Calculated properties

| crystal | space group | system | functional | remark | on-site magnetic moment of Fe in the +2 charge state, integrated over the PAW sphere [μB] | on-site magnetic moment of Fe in the +1 charge state, integrated over the PAW sphere [μB] | on-site magnetic moment of Fe in the -1 charge state, integrated over the PAW sphere [μB] |
|---|---|---|---|---|---|---|---|
| YAG (Y3Al5O12) | Ia-3d | interstitial Fe | DFT-r2SCAN | a lower state may be missing | 3.47 | 2.73 | 1.22 |